Calculated properties

We ran DFT-r2SCAN on an O atom (bonded to 1 In and 4 Zn; 3.72 Å from the defect) at an O vacancy (charge +2; the missing O was bonded to 2 In and 2 Zn; nearest metals Zn at 1.8 Å, In at 2.6 Å, Zn at 2.6 Å, In at 2.7 Å and In at 3.4 Å) in amorphous In-Ga-Zn-O (In:Ga:Zn = 2:1:3) (remark: such values missed their lab check; a learned potential made the glass; includes a lasting rearrangement of the glass) and found that its ¹⁷O quadrupole coupling C_Q (eQV_zz/h) is 0.50 MHz and its electric field gradient asymmetry parameter is 0.80.

We ran LAK on r2SCAN geometries on an O atom (bonded to 3 In and 1 Zn; 3.14 Å from the defect) at an O vacancy with one H 2.7 Å away (charge -1; as H on metal; the missing O was bonded to 3 In and 1 Zn; the metals nearest to the vacant site are In at 1.5 Å, In at 2.1 Å, Zn at 2.2 Å, In at 2.4 Å and In at 3.7 Å) in amorphous InZnO_x (In/Zn = 2/1) (remark: such values missed their lab check; a learned potential made the glass; it may ionize in a larger cell; metals trap two of the electrons, and in HSE06 such forms are almost never as stable as charge +1; the sign means little, as η is near 1) and found that its ¹⁷O quadrupole coupling C_Q (eQV_zz/h) is -2.17 MHz.

We ran DFT-r2SCAN on an O atom (bonded to 2 In and 1 Ga; 3.50 Å from the defect) at an O vacancy (charge 0; the missing O was bonded to 1 In and 2 Ga; nearest metals Ga at 1.2 Å, In at 2.2 Å, Ga at 2.6 Å, Ga at 2.8 Å and Ga at 3.5 Å) in amorphous InGaO_x (In/Ga = 1/2) (remark: such values missed their lab check; a learned potential made the glass) and found that its ¹⁷O quadrupole coupling C_Q (eQV_zz/h) is 4.09 MHz and its electric field gradient asymmetry parameter is 0.31.

When an O atom (bonded to 3 Ga and 1 Zn; 2.90 Å from the defect) at an O vacancy (charge 0; the missing O was bonded to 3 Ga and 1 Zn; nearest metals Ga at 1.4 Å, Ga at 1.8 Å, Zn at 2.6 Å, Ga at 2.8 Å and Ga at 3.5 Å) in amorphous GaZnO_x (Ga/Zn = 5/1) is calculated with LAK on r2SCAN geometries (remark: such values missed their lab check; a learned potential made the glass; includes a lasting rearrangement of the glass), the ¹⁷O quadrupole coupling C_Q (eQV_zz/h) is 2.71 MHz.

We ran DFT-r2SCAN on an O atom (bonded to 2 Ga and 1 Zn at 1.78 to 2.02 Å) in amorphous Ga-Zn oxide (Ga:Zn = 2:1) (defect-free, quenched sample 7) (remark: such values missed their lab check; a learned potential made the glass) and found that its ¹⁷O quadrupole coupling C_Q (eQV_zz/h) is 5.70 MHz and its electric field gradient asymmetry parameter is 0.46.

When an O atom (bonded to 2 In and 2 Zn; 2.43 Å from the defect) at an O vacancy holding two H (charge 0; as two H on metals; the missing O was bonded to 4 Zn; nearest metals Zn at 1.9 Å, Zn at 1.9 Å, Zn at 1.9 Å, Zn at 2.2 Å and Ga at 3.5 Å) in amorphous In-Ga-Zn-O (In:Ga:Zn = 5:1:6) is calculated with LAK on r2SCAN geometries (remark: such values missed their lab check; a learned potential made the glass), the ¹⁷O quadrupole coupling C_Q (eQV_zz/h) is -4.04 MHz.

When an O atom (bonded to 3 Ga and 1 Zn at 1.89 to 2.35 Å) in amorphous In-Ga-Zn oxide (In:Ga:Zn = 3:2:1) (defect-free, quenched sample 4) is calculated with HSE06 on r2SCAN geometries (remark: such values missed their lab check; a learned potential made the glass), the ¹⁷O quadrupole coupling C_Q (eQV_zz/h) is 4.43 MHz.

We ran HSE06 on r2SCAN geometries on an O atom (bonded to 4 Zn; 3.45 Å from the defect) at interstitial H (charge -1; as H on metal; nearest metals Ga at 1.6 Å, Zn at 2.9 Å, Zn at 3.1 Å, Ga at 3.2 Å and Zn at 3.4 Å) in amorphous Ga-Zn oxide (Ga:Zn = 1:2) (remark: such values missed their lab check; a learned potential made the glass; usually not the lowest form at this charge) and found that its ¹⁷O quadrupole coupling C_Q (eQV_zz/h) is -1.49 MHz.

When an O atom (bonded to 2 Ga and 1 Zn; 3.19 Å from the defect) at an O vacancy (charge 0; the missing O was bonded to 1 In and 2 Ga; nearest metals Ga at 1.8 Å, In at 1.8 Å, Ga at 2.8 Å, Ga at 3.3 Å and Zn at 3.3 Å) in amorphous In-Ga-Zn-O (In:Ga:Zn = 1:3:2) is calculated with HSE06 on r2SCAN geometries (remark: such values missed their lab check; a learned potential made the glass; the sign means little, as η is near 1), the ¹⁷O quadrupole coupling C_Q (eQV_zz/h) is -3.91 MHz.

We ran DFT-r2SCAN on an O atom (bonded to 3 Ga at 1.81 to 2.19 Å) in amorphous Ga2O3 (non-defective cell, melt-quench realization 6) (remark: such values missed their lab check; a learned potential made the glass) and found that its ¹⁷O quadrupole coupling C_Q (eQV_zz/h) is 5.63 MHz and its electric field gradient asymmetry parameter is 0.47.

When an O atom (bonded to 2 In and 2 Ga; 3.98 Å from the defect) at interstitial H (charge -1; as H on metal; nearest metals In at 1.9 Å, In at 2.0 Å, Zn at 2.7 Å, Ga at 2.9 Å and In at 3.4 Å) in amorphous In-Ga-Zn-O (In:Ga:Zn = 3:1:1) is calculated with LAK on r2SCAN geometries (remark: such values missed their lab check; a learned potential made the glass; usually not the lowest form at this charge), the ¹⁷O quadrupole coupling C_Q (eQV_zz/h) is 2.31 MHz.

When an O atom (bonded to 1 In and 3 Ga; 2.76 Å from the defect) at an O vacancy holding one H (charge +1; as H on metal; the missing O was bonded to 3 Ga and 1 Zn; nearest metals Ga at 1.8 Å, Ga at 2.0 Å, Ga at 2.4 Å, Zn at 2.6 Å and Ga at 3.6 Å) in amorphous In-Ga-Zn-O (In:Ga:Zn = 1:4:1) is calculated with LAK on r2SCAN geometries (remark: such values missed their lab check; a learned potential made the glass), the ¹⁷O quadrupole coupling C_Q (eQV_zz/h) is 3.38 MHz.

When an O atom (neighbours Ga at 1.90 Å (which has 4 O), Zn at 2.02 Å (4 O), In at 2.10 Å (5 O), Zn at 2.41 Å (5 O); 2.47 Å from the defect) at an O vacancy (charge 0; the missing O was bonded to 1 In, 1 Ga and 2 Zn; nearest metals Zn at 1.6 Å, Zn at 1.7 Å, In at 2.2 Å, Ga at 2.4 Å and Zn at 2.8 Å) in amorphous In-Ga-Zn-O (In:Ga:Zn = 1:3:6) is calculated with HSE06 on r2SCAN geometries (remark: such values missed their lab check; a learned potential made the glass), the ¹⁷O quadrupole coupling C_Q (eQV_zz/h) is 4.89 MHz and the electric field gradient asymmetry parameter is 0.38.

When an O atom (bonded to 3 In and 1 Ga at 1.85 to 2.32 Å) in amorphous InGaO_x (In/Ga = 2/1) (non-defective cell, melt-quench realization 5) is calculated with DFT-r2SCAN (remark: such values missed their lab check; a learned potential made the glass), the ¹⁷O quadrupole coupling C_Q (eQV_zz/h) is -3.13 MHz and the electric field gradient asymmetry parameter is 0.47.

We ran HSE06 on r2SCAN geometries on an O atom (bonded to 2 Ga and 2 Zn; to 2 Ga and 1 Zn without the defect; 2.35 Å from the defect) at an O vacancy with one H 2.4 Å away (charge -1; as H on metal; the missing O was bonded to 3 Ga; the metals nearest to the vacant site are Ga at 1.4 Å, Zn at 2.0 Å, Ga at 2.3 Å, Zn at 3.0 Å and Ga at 3.2 Å) in amorphous In-Ga-Zn-O (In:Ga:Zn = 1:2:1) (remark: such values missed their lab check; a learned potential made the glass; metals trap two of the electrons, and in HSE06 such forms are almost never as stable as charge +1) and found that its ¹⁷O quadrupole coupling C_Q (eQV_zz/h) is -3.97 MHz.

We ran DFT-r2SCAN on an O atom (bonded to 4 Zn at 1.94 to 2.04 Å) in amorphous InZnO_x (In/Zn = 1/2) (non-defective cell, melt-quench realization 7) (remark: such values missed their lab check; a learned potential made the glass; the sign means little, as η is near 1) and found that its ¹⁷O quadrupole coupling C_Q (eQV_zz/h) is 1.23 MHz and its electric field gradient asymmetry parameter is 0.90.

When an O atom (bonded to 2 Ga and 1 Zn; 3.22 Å from the defect) at interstitial H (charge +1; as a hydroxyl; nearest metals Ga at 2.6 Å, In at 2.7 Å, In at 2.7 Å, Zn at 3.2 Å and Ga at 3.2 Å) in amorphous In-Ga-Zn oxide (In:Ga:Zn = 2:3:1) is calculated with DFT-r2SCAN (remark: such values missed their lab check; a learned potential made the glass; includes a lasting rearrangement of the glass), the ¹⁷O quadrupole coupling C_Q (eQV_zz/h) is 5.20 MHz and the electric field gradient asymmetry parameter is 0.48.

When an O atom (bonded to 1 Ga and 3 Zn; 3.06 Å from the defect) (the lower in coupling of 2 such) at interstitial H (charge -1; as H on metal; nearest metals Zn at 1.6 Å, In at 1.9 Å, Ga at 2.5 Å, Ga at 3.0 Å and Ga at 3.4 Å) in amorphous In-Ga-Zn-O (In:Ga:Zn = 1:1:2) is calculated with LAK on r2SCAN geometries (remark: such values missed their lab check; a learned potential made the glass; usually not the lowest form at this charge; includes a lasting rearrangement of the glass), the ¹⁷O quadrupole coupling C_Q (eQV_zz/h) is -2.11 MHz.

When an O atom (bonded to 3 Ga; 2.98 Å from the defect) at interstitial H (charge -1; as a hydroxyl; nearest metals Ga at 2.4 Å, Ga at 2.7 Å, In at 2.7 Å, Ga at 2.8 Å and In at 3.2 Å) in amorphous InGaO_x (In/Ga = 1/5) is calculated with HSE06 on r2SCAN geometries (remark: such values missed their lab check; a learned potential made the glass; it may ionize in a larger cell; metals trap two of the electrons, and in HSE06 such forms are almost never as stable as charge +1), the ¹⁷O quadrupole coupling C_Q (eQV_zz/h) is 4.34 MHz.

When an O atom (bonded to 2 In and 3 Zn; 3.89 Å from the defect) at interstitial H (charge +1; as a hydroxyl; nearest metals Zn at 2.3 Å, Zn at 2.4 Å, Zn at 2.5 Å, Zn at 2.6 Å and Zn at 3.1 Å) in amorphous In-Zn oxide (In:Zn = 1:5) is calculated with DFT-r2SCAN (remark: such values missed their lab check; a learned potential made the glass), the ¹⁷O quadrupole coupling C_Q (eQV_zz/h) is -1.00 MHz and the electric field gradient asymmetry parameter is 0.65.

When an O atom (bonded to 2 In and 2 Zn; 2.65 Å from the defect) at an O vacancy with one H 3.6 Å away (charge -1; as H on metal; the missing O was bonded to 2 In and 2 Zn; the metals nearest to the vacant site are In at 1.8 Å, In at 2.1 Å, Zn at 2.3 Å, Zn at 2.4 Å and In at 3.5 Å) in amorphous In-Ga-Zn-O (In:Ga:Zn = 1:1:4) is calculated with HSE06 on r2SCAN geometries (remark: such values missed their lab check; a learned potential made the glass; it may ionize in a larger cell; metals trap two of the electrons, and in HSE06 such forms are almost never as stable as charge +1), the ¹⁷O quadrupole coupling C_Q (eQV_zz/h) is -1.68 MHz.

When an O atom (bonded to 1 Ga and 3 Zn; 2.66 Å from the defect) at an O vacancy holding one H (charge -1; as H on metal; the missing O was bonded to 1 Ga and 3 Zn; nearest metals Ga at 1.6 Å, Zn at 1.7 Å, Zn at 2.1 Å, Zn at 2.2 Å and Zn at 3.0 Å) in amorphous Ga-Zn oxide (Ga:Zn = 1:5) is calculated with HSE06 on r2SCAN geometries (remark: such values missed their lab check; a learned potential made the glass; it may ionize in a larger cell; metals trap two of the electrons, and in HSE06 such forms are almost never as stable as charge +1; the sign means little, as η is near 1), the ¹⁷O quadrupole coupling C_Q (eQV_zz/h) is 3.03 MHz.

When an O atom (of a hydroxyl; neighbours In at 2.15 Å (which has 5 O), In at 2.20 Å (6 O); H at 0.983 Å; 0.98 Å from the defect) at an O vacancy holding two H (charge 0; as one H on metal and a hydroxyl; the missing O was bonded to 3 In; nearest metals In at 2.0 Å, In at 2.2 Å, In at 2.3 Å, Zn at 3.0 Å and In at 3.2 Å) in amorphous InGaZnO4 is calculated with HSE06 on r2SCAN geometries (remark: such values missed their lab check; a learned potential made the glass; includes a lasting rearrangement of the glass; the sign means little, as η is near 1), the ¹⁷O quadrupole coupling C_Q (eQV_zz/h) is 4.81 MHz and the electric field gradient asymmetry parameter is 0.97.

When an O atom (bonded to 4 In; 3.95 Å from the defect) at an O vacancy (charge 0; the missing O was bonded to 3 In; nearest metals In at 1.7 Å, In at 1.8 Å, In at 2.1 Å, In at 3.5 Å and In at 3.8 Å) in amorphous InZnO_x (In/Zn = 5/1) is calculated with HSE06 on r2SCAN geometries (remark: such values missed their lab check; a learned potential made the glass; it may ionize in a larger cell), the ¹⁷O quadrupole coupling C_Q (eQV_zz/h) is 1.96 MHz.

We ran LAK on r2SCAN geometries on an O atom (bonded to 3 In and 1 Ga; 3.40 Å from the defect) at interstitial H (charge +1; as a hydroxyl; nearest metals In at 2.7 Å, In at 2.7 Å, In at 2.8 Å, Ga at 3.1 Å and In at 3.5 Å) in amorphous InGaO_x (In/Ga = 3/1) (remark: such values missed their lab check; a learned potential made the glass) and found that its ¹⁷O quadrupole coupling C_Q (eQV_zz/h) is 2.52 MHz.